Computed values

Within LDA, B4-type AlN with 16.7% of its cation sites occupied by B, columnar dopant ordering along the c axis (stress-free, Al40B8N48 cell, uniform polarization reversal through the layered hexagonal structure) is found to have a P_s along c (ΔP/2) of 142.0 μC cm⁻².
Sc-doped wurtzite GaN with Sc on 50% of cation sites ((0001) film at -2% biaxial strain, one quasi-random Ga24Sc24N48 cell, uniform polarization reversal through the layered hexagonal structure) was studied in r2SCAN+rVV10, where its P_s along c (ΔP/2) equals 114.6 μC cm⁻², its average relative displacement of anions and cations on polarization reversal equals 1.200 Å and its path-averaged Z* per anion equals -2.98 e.
Within r²SCAN, Y-doped wurtzite Al0.75Sc0.25N with Y on 16.7% of cation sites (stress-free, one quasi-random Al28Sc12Y8N48 cell, uniform polarization reversal through the layered hexagonal structure) is found to have a P_s along c (ΔP/2) of 101.1 μC cm⁻².
Within LDA, B-doped wurtzite AlN with B on 25% of cation sites (stress-free, one quasi-random Al36B12N48 cell, uniform polarization reversal through the layered hexagonal structure) is found to have a P_s along c (ΔP/2) of 146.5 μC cm⁻².
Within r²SCAN, w-Ga0.75Sc0.25N with 6.25% O on the anion sublattice and 2.08% compensating vacancies on the cation sublattice (stress-free, one quasi-random Ga35Sc12N45O3 cell, uniform polarization reversal through the layered hexagonal structure) is found to have a P_s along c (ΔP/2) of 116.9 μC cm⁻².
wurtzite Al0.75Sc0.25N with Y on 8.33% of the cation sites ((0001) film at +3% biaxial strain, one quasi-random Al32Sc12Y4N48 cell, uniform polarization reversal through the layered hexagonal structure) was studied in r²SCAN, where its P_s along c (ΔP/2) equals 89.4 μC cm⁻².
Within PBEsol, wurtzite AlN with Mg on 8.33% of the cation sites and O on 8.33% of the anion sites (stress-free, one quasi-random Al44Mg4N44O4 cell, uniform polarization reversal through the layered hexagonal structure) is found to have a P_s along c (ΔP/2) of 127.5 μC cm⁻².
Within r2SCAN+rVV10, Mg-doped wurtzite ZnO with Mg on 50% of cation sites ((0001) film at -1% biaxial strain, one quasi-random Zn24Mg24O48 cell, uniform polarization reversal through the layered hexagonal structure) is found to have a P_s along c (ΔP/2) of 85.3 μC cm⁻², an average relative displacement of anions and cations on polarization reversal of 1.247 Å and a path-averaged Z* per anion of -1.98 e.